Simulation summary

When TaV2Ni6Cd3 (space group Cmmm, no. 65) is calculated with r2SCAN meta-GGA, the density is 9.896 g/cm³, the mean distance to the nearest neighbour is 2.553 Å, the lattice constant a is 3.851 Å, the lattice constant b is 11.62 Å, the lattice constant c is 7.292 Å and the mean distance from the Cd site to its 12 nearest neighbours is 2.745 Å. We ran HSE06 hybrid DFT on Ta6VCrMn8 (space group I4/mmm, no. 139) and found that its calculated band gap is 0.00 eV. We ran DFT (PBEsol) on MgHfPtZn (space group P42/mmc) and found that its energy of formation is -0.59 eV/atom. When Hf5N4 (space group R-3m, no. 166) is calculated with r2SCAN meta-GGA, the volume is 12.7 Å³/atom. We ran DFT (PBEsol) on BeMg2Zn2SeTe4 (space group Cm) and found that its energy of formation is -0.57 eV/atom. We ran PET-OMat-S (machine-learned potential) on V3Cr2Al (space group P4/mmm, no. 123) and found that its elastic constant C44 is 34.38 GPa, its Poisson's ratio (Hill average) is 0.359, its longitudinal speed of sound in a polycrystal is 6.457 km/s, its transverse speed of sound in a polycrystal is 3.026 km/s and its elastic Debye temperature is 430.4 K. When CoNi2Ge (space group P4/mmm, no. 123) (on the lattice of CoNi2Sn) is calculated with DFT (PBEsol), the mean distance to the nearest neighbour is 2.578 Å and the mean distance from the Ge site to its 12 nearest neighbours is 2.599 Å. We ran r2SCAN+D3(BJ) on C3H6N8O (space group P21/c) (at 4 GPa) and found that its longest distance from N to its first shell of neighbours is 1.381 Å and its change in volume is -13.60 %.